Calculated properties

Q: What does r2SCAN give for oxygen vacancy (V_O) close to the interface between amorphous Al2O3 and amorphous InGaZn4O7 (1.9 Å from interface 1 on the amorphous Al2O3 side) (remark: one site in one model; shallow levels aren't counted; a lower structure may be missing)?
A: The equilibrium charge state over the entire bandgap of amorphous InGaZn4O7 is 2 e.

Q: What does HSE06 give for oxygen-vacancy–hydrogen complex near the interface of an amorphous HfO2 film on amorphous InGaZn4O7 (0.1 Å from interface 2 on the amorphous InGaZn4O7 side) (remark: one site in one model; shallow levels aren't counted; the passivant doesn't stay bonded at the defect; includes a wider rearrangement of the stack; its depth differs with its charge)?
A: The equilibrium charge state over the entire bandgap of amorphous InGaZn4O7 is 3 e.